{"formula": "GaF3(01-12) at its fivefold site", "case": "ligand transfer F* + SiCl2(CH3)2 → Cl* + SiFCl(CH3)2, which hands Cl to a top Ga atom (originally bonded to 5 F), 2.01 nm² cell", "xc": "RPBE//r²SCAN+rVV10", "remark": "not checked against measurements", "adsorption energy before reaction (negative if bound) [eV]": 0.13, "reaction energy (from the separated reactants to the adsorbed products, before desorption) [eV]": 0.08}